Simulation summary

| Compound | Space group | Functional | Result |
|---|---|---|---|
| TiNiSi-type YPdAl | - | DFT-r2SCAN | ρλ figure of merit along the worst transport axis 26.2 ×10⁻¹⁶ Ω m² |
| Zr2CTe | R3m, #160 | DFT-r2SCAN | theoretical Eg (with SOC) 0.00 eV |
| Y-Sc-Ni compound YSc4Ni5 | P4/mmm, #123 | DFT-r2SCAN | Y 4d partial density of states at the Fermi level per eV per Y atom 0.52; Sc 3d partial density of states at the Fermi level per eV per Sc atom 0.49; Ni 3d partial density of states at the Fermi level per eV per Ni atom 0.37 |
| CuSbBO5 | C2/c, #15 | r2SCAN+U | minimum B–O interatomic distance 1.45 Å; minimum Cu–O interatomic distance 1.91 Å; minimum Sb–O interatomic distance 1.95 Å |